{"formula": "tetragonal Sc4SiSe3", "sg": "I4/mmm, tetragonal", "xc": "r2SCAN", "average phonon frequency of the Sc atoms [cm⁻¹]": 185, "average phonon frequency of the Si atoms [cm⁻¹]": 298, "average phonon frequency of the Se atoms [cm⁻¹]": 155}
{"formula": "hexagonal Cu6GeWS8", "sg": "P6_3mc, hexagonal", "xc": "r2SCAN", "average phonon frequency of the Cu atoms [cm⁻¹]": 131, "average phonon frequency of the Ge atoms [cm⁻¹]": 202, "average phonon frequency of the W atoms [cm⁻¹]": 167, "average phonon frequency of the S atoms [cm⁻¹]": 281}
{"formula": "triclinic CaP3", "sg": "P-1, triclinic", "xc": "r2SCAN", "average phonon frequency of the Ca atoms [cm⁻¹]": 165, "average phonon frequency of the P atoms [cm⁻¹]": 282}
{"formula": "BiScO3", "sg": "Pnma", "xc": "r2SCAN", "average phonon frequency of the Bi atoms [cm⁻¹]": 95, "average phonon frequency of the Sc atoms [cm⁻¹]": 274, "average phonon frequency of the O atoms [cm⁻¹]": 359}
{"formula": "Cu2ZrTeSeS", "sg": "C2/m", "xc": "r2SCAN", "average phonon frequency of the Cu atoms [cm⁻¹]": 127, "average phonon frequency of the Zr atoms [cm⁻¹]": 167, "average phonon frequency of the Te atoms [cm⁻¹]": 119, "average phonon frequency of the Se atoms [cm⁻¹]": 149, "average phonon frequency of the S atoms [cm⁻¹]": 264}
{"formula": "monoclinic VTiO4", "sg": "C2/m, monoclinic", "xc": "r2SCAN+U", "average phonon frequency of the Ti atoms [cm⁻¹]": 310, "average phonon frequency of the V atoms [cm⁻¹]": 337, "average phonon frequency of the O atoms [cm⁻¹]": 443}
{"formula": "monoclinic Ti3Cu2O8", "sg": "C2/m, monoclinic", "xc": "r2SCAN", "average phonon frequency of the Cu atoms [cm⁻¹]": 186, "average phonon frequency of the Ti atoms [cm⁻¹]": 280, "average phonon frequency of the O atoms [cm⁻¹]": 445}
{"formula": "triclinic ZnCoPO5H", "sg": "P-1, triclinic", "xc": "r2SCAN+U", "average phonon frequency of the Zn atoms [cm⁻¹]": 182, "average phonon frequency of the Co atoms [cm⁻¹]": 208, "average phonon frequency of the H atoms [cm⁻¹]": 1691, "average phonon frequency of the P atoms [cm⁻¹]": 643, "average phonon frequency of the O atoms [cm⁻¹]": 499}
{"formula": "cubic Sn4Zn3BaO12", "sg": "Im-3, cubic", "xc": "r2SCAN", "average phonon frequency of the Ba atoms [cm⁻¹]": 142, "average phonon frequency of the Zn atoms [cm⁻¹]": 160, "average phonon frequency of the Sn atoms [cm⁻¹]": 212, "average phonon frequency of the O atoms [cm⁻¹]": 428}
{"formula": "tetragonal VFeSbO6", "sg": "P4_2nm, tetragonal", "xc": "r2SCAN+U", "average phonon frequency of the Fe atoms [cm⁻¹]": 245, "average phonon frequency of the V atoms [cm⁻¹]": 307, "average phonon frequency of the Sb atoms [cm⁻¹]": 233, "average phonon frequency of the O atoms [cm⁻¹]": 466}
{"formula": "orthorhombic ScLa2SbO7", "sg": "Imma, orthorhombic", "xc": "r2SCAN", "average phonon frequency of the La atoms [cm⁻¹]": 135, "average phonon frequency of the Sc atoms [cm⁻¹]": 269, "average phonon frequency of the Sb atoms [cm⁻¹]": 240, "average phonon frequency of the O atoms [cm⁻¹]": 408}
{"formula": "cubic GaYb", "sg": "Pm-3m, cubic", "xc": "r2SCAN", "average phonon frequency of the Yb atoms [cm⁻¹]": 78, "average phonon frequency of the Ga atoms [cm⁻¹]": 117}